| Crystal | Symmetry | Functional | Result | measured |
|---|---|---|---|---|
| ThBe2GeN4 | #121 | DFT (r2SCAN) | density 7.21 g/cm³; cohesive energy 5.50 eV atom⁻¹ | - |
| ZrMg2S3 | #164 | r2SCAN+rVV10 | density 3.75 g/cm³; formation energy ΔEcp relative to the most competing phases 145 meV/atom; cohesive energy 4.76 eV atom⁻¹; DOS at the Fermi level 0.17 per eV per atom | - |
| Sn2Ba | #164 | HSEsol | density 6.03 g/cm³; formation energy ΔEcp relative to the most competing phases -39 meV/atom | - |
| Sc2CaO4 | #74 | DFT (r2SCAN) | density 3.49 g/cm³; cohesive energy 6.62 eV atom⁻¹ | Sc2CaO4 (Pnma): density = 3.89 g/cm³ |
| Al2Ti2TaNbO12 | Cm | DFT (r2SCAN) | density 5.49 g/cm³; formation energy ΔEcp relative to the most competing phases 28 meV/atom; cohesive energy 6.79 eV atom⁻¹ | - |
| Be2W2C3 | #194 | DFT (r2SCAN) | density 11.46 g/cm³; formation energy ΔEcp relative to the most competing phases 11 meV/atom; cohesive energy 6.84 eV atom⁻¹; DOS at the Fermi level 0.07 per eV per atom | - |
| TaCuLi2Se4 | #111 | DFT (r2SCAN) | density 4.30 g/cm³; formation energy ΔEcp relative to the most competing phases 1 meV/atom; cohesive energy 4.13 eV atom⁻¹ | - |
| ScLa2O3 | #71 | DFT (PBEsol) | density 6.61 g/cm³; formation energy ΔEcp relative to the most competing phases 67 meV/atom; DOS at the Fermi level 0.36 per eV per atom | - |
| ZrHf2B2C2 | #160 | DFT (r2SCAN) | density 10.13 g/cm³; cohesive energy 7.61 eV atom⁻¹; DOS at the Fermi level 0.146 per eV per atom | - |
| thortveitite (Sc2Si2O7) | C2/m | DFT (r2SCAN) | density 3.39 g/cm³; formation energy ΔEcp relative to the most competing phases -31 meV/atom; cohesive energy 6.83 eV atom⁻¹ | density = 3.39 g/cm³ |
| Al4Ag6SrGe2O12 | #12 | DFT (r2SCAN) | density 6.30 g/cm³; formation energy ΔEcp relative to the most competing phases 30 meV/atom; cohesive energy 5.07 eV atom⁻¹; DOS at the Fermi level 0.03 per eV per atom | - |
| InBa2LiTe3 | #164 | r2SCAN+rVV10 | density 5.09 g/cm³; formation energy ΔEcp relative to the most competing phases 31 meV/atom; cohesive energy 3.81 eV atom⁻¹ | - |
| FeMnB | #12 | DFT (r2SCAN) | density 7.14 g/cm³; formation energy ΔEcp relative to the most competing phases 88 meV/atom; cohesive energy 4.92 eV atom⁻¹; DOS at the Fermi level 0.39 per eV per atom | - |
| BiPo3Te2 | P-3m1 | r2SCAN+D4 | density 8.63 g/cm³; formation energy ΔEcp relative to the most competing phases 81 meV/atom; DOS at the Fermi level 0.78 per eV per atom | - |
| Zr2CO | #141 | DFT (r2SCAN) | density 6.92 g/cm³; cohesive energy 7.39 eV atom⁻¹; DOS at the Fermi level 0.31 per eV per atom | - |
| AlScO3 | #12 | DFT (r2SCAN) | density 3.55 g/cm³; formation energy ΔEcp relative to the most competing phases 30 meV/atom; cohesive energy 6.78 eV atom⁻¹ | AlScO3 (perovskite, Pnma): density = 4.28 g/cm³ |
| BeLi3Na3O4 | #186 | DFT (r2SCAN) | density 2.58 g/cm³; cohesive energy 3.95 eV atom⁻¹ | - |
| HgP2 | Pna21 | r2SCAN+rVV10 | density 6.40 g/cm³; formation energy ΔEcp relative to the most competing phases 3 meV/atom; cohesive energy 2.61 eV atom⁻¹ | - |
| NbW3C3N | Pmm2 | DFT (r2SCAN) | density 13.69 g/cm³; formation energy ΔEcp relative to the most competing phases 34 meV/atom; cohesive energy 7.68 eV atom⁻¹; DOS at the Fermi level 0.13 per eV per atom | - |
| Ni4DyB | #191 | DFT (r2SCAN) | density 9.36 g/cm³; formation energy ΔEcp relative to the most competing phases -22 meV/atom; DOS at the Fermi level 0.36 per eV per atom | - |
| BiCuSe2 | Pnma | DFT (r2SCAN) | density 7.12 g/cm³; formation energy ΔEcp relative to the most competing phases 18 meV/atom; cohesive energy 3.12 eV atom⁻¹ | - |
| Rh2NiLa3P3 | #194 | DFT (r2SCAN) | density 7.08 g/cm³; formation energy ΔEcp relative to the most competing phases 12 meV/atom; cohesive energy 5.51 eV atom⁻¹; DOS at the Fermi level 0.37 per eV per atom | - |
| ReSeS | #2 | vdW-DF-cx | density 8.45 g/cm³; formation energy ΔEcp relative to the most competing phases 24 meV/atom | - |
| MgCa | #221 | DFT (PBEsol) | density 1.77 g/cm³; DOS at the Fermi level 0.86 per eV per atom | - |